Computed values

At the PBEsol ΔSCF on r2SCAN geometries level, a nearest-neighbor In_Cd–V_Cd pair in zinc blende CdTe in F-43m, no. 216 (charge -1, atom: In with 4 Te at 2.77 to 2.85 Å, part of the defect) (remark: such values missed their lab check, which had only other elements) shows an In 3d core-level binding energy shift relative to substitutional In on the Cd site in charge state +1 of -0.55 eV.